Q: What does DFT-LDA give for ordered Sn₀.₇₅Si₀.₂₅ [No. 122]?
A: The mean density of states in a window of roughly ±0.2 eV centred on EF is 0.485 states/eV per atom.

Q: What does r2SCAN meta-GGA give for a neutral missing carbon atom (site 1 of 4) in ZrTa₂C₃ [No. 47] (24-atom supercell, referenced to the pure elements) (remark: doubtful: it includes the strain energy of another functional's geometry)?
A: The formation enthalpy is 1.0 eV.

In experiments on AlAs (F-43m), the ionisation energy is 6 eV.
Task: estimate the GGA-PBE result for wurtzite aluminum arsenide(10-10) [No. 186] (film 10.5 angstroms in thickness).
Answer: VBM depth below vacuum 5.3 eV

Task: estimate the GGA-PBEsol result for LiBiSeTe [No. 31].
Answer: transverse acoustic velocity vT in polycrystalline form 1.504 km s⁻¹ and ΘD (elastic) 166.9 K

Task: estimate the HSE06@PBE result for the (001) surface plane of LiGaO₂ (lithium gallium oxide) [No. 92] (film 9.6 angstroms in thickness).
Answer: VBM depth below vacuum 7.7 eV

Task: estimate the SCAN result for a 2D form of Al₅InSe₄S₂ (remark: doubtful).
Answer: CBM depth below vacuum 3.6 eV

Task: estimate the r2SCAN+SOC result for a (100) film of IrO2 (about 11 Å thick, with Se for the outermost O).
Answer: computed energy band gap 0.0 eV

Task: estimate the DFT-LDA result for a (001)-oriented slab of CuAl₅ (t_film ≈ 13 Å, surface ∥ parent {111}_cubic, outermost Al → Pt).
Answer: WF 4.9 eV

Q: What does GGA-PBE give for a neutral missing silicon atom in HfSiC₂ [No. 160] (cell size N_atoms = 28) (remark: doubtful)?
A: The net spin magnetic moment per cell is 0.435 μ_B and the largest local spin magnetic moment μ_spin is 0.071 μ_B.

Task: estimate the DFT-LDA result for ordered In₀.₅Ga₀.₅N(010) [No. 8] (film 15.1 angstroms in thickness).
Answer: VBM depth below vacuum 5.9 eV

Q: What does GGA-PBE give for RbBi₂ [No. 141]?
A: The mean atomic volume is 39 Å^3/atom.

Q: What does PET-OMAD-S (machine-learned potential) give for YScInN3 [Imm2]?
A: The lowest zone-center optical phonon frequency (negative if imaginary) is 122.6 1/cm.

Q: What does DFT-LDA give for a (0001)-oriented slab of Cu₃Sn (approximately 9 Å thick)?
A: The mean density of states in a window of roughly ±0.2 eV centred on EF is 0.277 states/eV per atom.

Q: What does SevenNet-l3i5 (machine-learned potential) give for CoAuPb₄(100) [No. 97] (film 6.9 angstroms in thickness)?
A: The surface energy σ is 0.2 J/m2.

Task: estimate the HSE06@PBE result for Ga₃PAs₂(010) [No. 44] (film 17.8 angstroms in thickness).
Answer: VBM depth below vacuum 5.4 eV

Q: What does r2SCAN meta-GGA give for NbSi₃C₄ [No. 156]?
A: The mean density of states in a window of roughly ±0.4 eV centred on EF is 0.289 states/eV per atom.

Task: estimate the PBEsol+D3 result for P substituting for S (site 2 of 3) in Mg2Zn4S3Te3 [P3m1] (1 in 9) (remark: doubtful).
Answer: net spin magnetic moment per cell 0.221 μ_B and largest local spin magnetic moment μ_spin 0.043 μ_B

Q: What does GGA-PBEsol give for ZrGa2-type TiAl₂(100) (film 5.9 angstroms in thickness)?
A: The mean nearest-neighbour distance is 2.738 Å, the geometric slab thickness excluding atomic radii is 4.074 Å and the separation of the closest pair of atoms is 2.712 Å.

Task: estimate the r2SCANh result for P substituting for S (site 3 of 3) in Sn2S3Se [P3m1] (1 in 12) (remark: doubtful).
Answer: computed maximum bandgap in the neighbourhood of the Fermi energy 0.679 eV, net spin magnetic moment per cell 1 μ_B and largest local spin magnetic moment μ_spin 0.122 μ_B

Task: estimate the GGA-PBE result for Pb substituting for Sb in AuSb2 [Pa-3] (1 in 16).
Answer: lattice constant a 6.790 Å, mean dopant-site bond length (CN = 4) 2.934 Å and ΔV_atom/V_atom 0.579 %

Task: estimate the DFT-LDA result for Si2CGe [P3m1].
Answer: mean density of states in a window of roughly ±0.4 eV centred on EF 0.234 states/eV per atom

Task: estimate the PBEsol+D3 result for rhombohedral perovskite lanthanum gallate(11-20) (film 8.3 angstroms in thickness).
Answer: CBM depth below vacuum 3.5 eV

Q: What does HSE03 give for chalcopyrite-type zinc tin antimonide(110) (film 8.9 angstroms in thickness)?
A: The VBM depth below vacuum is 4.8 eV.

Task: estimate the PET-OMAD-S (machine-learned potential) result for Zr₃Ga₂(100) [No. 127] (film 10.9 angstroms in thickness).
Answer: surface energy σ 2.0 J/m2

Q: What does GGA-PBEsol give for CdGeS₂ [No. 6] (remark: doubtful)?
A: The mean density of states in a window of roughly ±0.4 eV centred on EF is 0.092 states/eV per atom.

Q: What does revPBE give for O3-sodium cobalt oxide(11-20) [No. 166] (film 7.3 angstroms in thickness)?
A: The WF is 2.9 eV.

Task: estimate the r2SCAN+SOC result for ZrS (zirconium monosulfide) [No. 194].
Answer: mean density of states in a window of roughly ±0.2 eV centred on EF 0.387 states/eV per atom and avg. Fermi velocity vF 3.802 10⁵ m/s

Q: What does rev-vdW-DF2 give for a neutral missing platinum atom in PtTe [No. 166] (28-atom cell, Pt-rich growth conditions)?
A: The formation enthalpy is 1.9 eV.

Task: estimate the GGA-PBEsol result for Ba2MgInGe2 [Pmm2].
Answer: lattice constant a 4.608 Å, lattice constant b 4.951 Å and unit cell dimension c 7.967 Å

Q: What does HSE06@PBE give for a potassium dopant on a sodium site in NaLiTaNbO₆ [No. 146] (on 1 of 4 sublattice sites)?
A: The computed maximum bandgap in the neighbourhood of the Fermi energy is 4.975 eV and the computed electronic gap between occupied and empty levels is 4.975 eV.

Task: estimate the GGA-PBEsol result for the (110) surface of Sr2HfSiO6 [Fm-3m] (5.5 Å film).
Answer: surface energy σ 2.3 J/m2

Q: What does r2SCAN meta-GGA give for a carbon dopant on a nitrogen site (site 2 of 3) in ordered Hf₀.₂Ti₀.₈N [No. 166] (on 1 of 20 sublattice sites)?
A: The mean density of states in a window of roughly ±0.4 eV centred on EF is 0.378 states/eV per atom.